Simulation summary

HSE06 gives the Be-vacancy pair (BeAl–VN) in wurtzite aluminum nitride (charge -1, spin 1/2, about Cs symmetry, nucleus: Al with 3 N at 1.92 to 1.96 Å, 2.98 Å from the atom with the most spin, mean of 2 alike) (remark: the isotropic part lacks core polarization) a principal ²⁷Al hyperfine value (smallest in size) of 69.2 MHz, a principal ²⁷Al hyperfine value (middle in size) of 73.1 MHz and a principal ²⁷Al hyperfine value (largest in size) of 113 MHz.